Simulation summary

Q: What does r2SCAN+rVV10 give for Sc$_3$RuBr$_4$ (P2$_1$/m, monoclinic)?
A: The cell volume per atom is 25 Å3/atom.

Q: What does r2SCAN give for the (100) surface of La2CuNbO6 (P21/c)?
A: The surface energy is 0.8 J m-2.